DFT results

Within r2SCAN meta-GGA, Be on Ga's site next to Cd on Ga's site in wurtzite GaN (space group P63mc) (in its lowest form at each charge) (remark: not checked against measurements) is found to have a lowest eigenvalue of the elastic dipole tensor in charge state -1, with the Fermi level at the VBM (positive for lattice expansion) of -2.1 eV, an intermediate principal component of the defect elastic dipole in charge state -1, Fermi energy at the valence-band maximum, positive for a defect that expands the host of 1.3 eV and a highest principal component of the elastic dipole tensor, P_max (charge state -1, Fermi level at the valence band maximum, positive for expansion of the host) of 4.6 eV. The (Hf_{Si} + B_{Si}) complex in alpha-quartz silica (most favourable atomic arrangement for each defect charge) was studied in HSE06 hybrid DFT (remark: the supercell may bias an open shell's anisotropy; not checked against measurements), where its lowest principal value of the force dipole tensor at defect charge q = 0 (positive when it dilates the crystal) equals -4.2 eV, its middle principal value of the elastic dipole tensor Pij at q = 0 (positive = expands the crystal) equals 2.7 eV and its highest principal component of the elastic dipole tensor, P_max (charge state 0, positive for expansion of the host) equals 6.3 eV. P on Si's site next to Ti on Si's site in 4H-SiC (space group P63mc) (in its lowest form at each charge) was studied in r2SCAN meta-GGA (remark: not checked against measurements), where its lowest principal value of the force dipole tensor at defect charge q = 0 (positive when it dilates the crystal) equals 0.6 eV, its middle principal value of the elastic dipole tensor Pij at q = 0 (positive = expands the crystal) equals 6.3 eV and its highest principal component of the elastic dipole tensor, P_max (charge state 0, positive for expansion of the host) equals 11.8 eV. The point defect He_{i} in cubic niobium (space group Im-3m) (most stable configuration on the diffusion path) was studied in RPBE (remark: the same calculation in PBEsol missed its lab check), where its lowest eigenvalue of the elastic dipole tensor (positive for lattice expansion) equals 6.9 eV, its second-largest principal component of the elastic dipole tensor (positive if the defect expands the lattice) equals 6.9 eV and its highest principal component of the elastic dipole tensor, P_max (positive for expansion of the host) equals 8.5 eV. Within HSE06 hybrid DFT, the (Ta_{Zr} + Sc_{Zr}) complex in monoclinic zirconia (space group P21/c) (most favourable atomic arrangement for each defect charge) (remark: the supercell may bias an open shell's anisotropy; not checked against measurements) is found to have a lowest eigenvalue of the elastic dipole tensor in charge state -1, with the Fermi level at the VBM (positive for lattice expansion) of -6.5 eV, an intermediate principal component of the defect elastic dipole in charge state -1, Fermi energy at the valence-band maximum, positive for a defect that expands the host of -5.4 eV and a highest principal component of the elastic dipole tensor, P_max (charge state -1, Fermi level at the valence band maximum, positive for expansion of the host) of -0.3 eV. Within r2SCAN meta-GGA, the (La_{Hf} + F_{O}) complex in HZO (space group Pc) (alloy with ordered site occupancies, energetically preferred defect structure taken separately for each charge) (remark: not checked against measurements) is found to have a lowest principal value of the force dipole tensor at defect charge q = 0 (positive when it dilates the crystal) of 15.6 eV, a middle principal value of the elastic dipole tensor Pij at q = 0 (positive = expands the crystal) of 19.5 eV and a highest principal component of the elastic dipole tensor, P_max (charge state 0, positive for expansion of the host) of 21.0 eV. The (Y_{Hf} + P_{Si}) complex in zircon-type hafnium silicate (most favourable atomic arrangement for each defect charge) was studied in r2SCAN meta-GGA (remark: not checked against measurements), where its lowest eigenvalue of the elastic dipole tensor in charge state -2, with the Fermi level at the VBM (positive for lattice expansion) equals 17.7 eV, its intermediate principal component of the defect elastic dipole in charge state -2, Fermi energy at the valence-band maximum, positive for a defect that expands the host equals 19.8 eV and its highest principal component of the elastic dipole tensor, P_max (charge state -2, Fermi level at the valence band maximum, positive for expansion of the host) equals 28.4 eV. The (P_{In} + Cd_{In}) complex in cubic indium phosphide (space group F-43m) (most favourable atomic arrangement for each defect charge) was studied in r2SCAN meta-GGA, where its lowest eigenvalue of the elastic dipole tensor in charge state +1, with the Fermi level at the VBM (positive for lattice expansion) equals -7.1 eV, its intermediate principal component of the defect elastic dipole in charge state +1, Fermi energy at the valence-band maximum, positive for a defect that expands the host equals -6.7 eV and its highest principal component of the elastic dipole tensor, P_max (charge state +1, Fermi level at the valence band maximum, positive for expansion of the host) equals -6.3 eV. Within HSE06 hybrid DFT, the (Si_{Zn} + Li_{Zn}) complex in wurtzite zinc oxide (space group P63mc) (most favourable atomic arrangement for each defect charge) (remark: not checked against measurements) is found to have a lowest eigenvalue of the elastic dipole tensor in charge state +1, with the Fermi level at the VBM (positive for lattice expansion) of -5.0 eV, an intermediate principal component of the defect elastic dipole in charge state +1, Fermi energy at the valence-band maximum, positive for a defect that expands the host of -4.0 eV and a highest principal component of the elastic dipole tensor, P_max (charge state +1, Fermi level at the valence band maximum, positive for expansion of the host) of -3.0 eV. The point defect Pt_{i} in α-alumina (most stable configuration on the diffusion path) was studied in DFT (PBEsol) (remark: a rival form or path lies close; the supercell may bias an open shell's anisotropy; not checked against measurements), where its lowest eigenvalue of the elastic dipole tensor in charge state +2, with the Fermi level at the VBM (positive for lattice expansion) equals 20.5 eV, its intermediate principal component of the defect elastic dipole in charge state +2, Fermi energy at the valence-band maximum, positive for a defect that expands the host equals 24.6 eV and its highest principal component of the elastic dipole tensor, P_max (charge state +2, Fermi level at the valence band maximum, positive for expansion of the host) equals 53.9 eV. Ta on Sn's site next to a vacancy of Sn in rutile SnO2 (space group P42/mnm) (in its lowest form at each charge) was studied in DD-r2SCAN (remark: not checked against measurements), where its lowest eigenvalue of the elastic dipole tensor in charge state -3, with the Fermi level at the VBM (positive for lattice expansion) equals 5.6 eV, its intermediate principal component of the defect elastic dipole in charge state -3, Fermi energy at the valence-band maximum, positive for a defect that expands the host equals 10.6 eV and its highest principal component of the elastic dipole tensor, P_max (charge state -3, Fermi level at the valence band maximum, positive for expansion of the host) equals 13.0 eV. Bi on Si's site next to interstitial Si in diamond cubic Si (space group Fd-3m) (in its lowest form at each charge) was studied in r2SCAN meta-GGA, where its lowest principal value of the force dipole tensor at defect charge q = 0 (positive when it dilates the crystal) equals 8.6 eV, its middle principal value of the elastic dipole tensor Pij at q = 0 (positive = expands the crystal) equals 9.9 eV and its highest principal component of the elastic dipole tensor, P_max (charge state 0, positive for expansion of the host) equals 30.9 eV. Within DD-r2SCAN, the (V_{N} + Y_{Al}) complex in 2H-aluminum nitride (most favourable atomic arrangement for each defect charge) (remark: not checked against measurements) is found to have a lowest principal value of the force dipole tensor at defect charge q = 0 (positive when it dilates the crystal) of 9.9 eV, a middle principal value of the elastic dipole tensor Pij at q = 0 (positive = expands the crystal) of 12.5 eV and a highest principal component of the elastic dipole tensor, P_max (charge state 0, positive for expansion of the host) of 18.1 eV. Within HSEsol, the (Sn_{Ga} + Ca_{Ga}) complex in monoclinic gallium oxide (most favourable atomic arrangement for each defect charge) (remark: not checked against measurements) is found to have a lowest principal value of the force dipole tensor at defect charge q = 0 (positive when it dilates the crystal) of 19.0 eV, a middle principal value of the elastic dipole tensor Pij at q = 0 (positive = expands the crystal) of 19.7 eV and a highest principal component of the elastic dipole tensor, P_max (charge state 0, positive for expansion of the host) of 24.4 eV. The (Y_{Hf} + Nb_{Hf}) complex in monoclinic hafnium oxide (space group P21/c) (most favourable atomic arrangement for each defect charge) was studied in HSEsol (remark: the supercell may bias an open shell's anisotropy; not checked against measurements), where its lowest eigenvalue of the elastic dipole tensor in charge state -1, with the Fermi level at the VBM (positive for lattice expansion) equals 5.1 eV, its intermediate principal component of the defect elastic dipole in charge state -1, Fermi energy at the valence-band maximum, positive for a defect that expands the host equals 6.2 eV and its highest principal component of the elastic dipole tensor, P_max (charge state -1, Fermi level at the valence band maximum, positive for expansion of the host) equals 10.7 eV. Within DD-r2SCAN, Mg on Ga's site next to Sn on Ga's site in zinc-blende GaAs (space group F-43m) (in its lowest form at each charge) is found to have a lowest principal value of the force dipole tensor at defect charge q = 0 (positive when it dilates the crystal) of 8.2 eV, a middle principal value of the elastic dipole tensor Pij at q = 0 (positive = expands the crystal) of 8.6 eV and a highest principal component of the elastic dipole tensor, P_max (charge state 0, positive for expansion of the host) of 8.7 eV.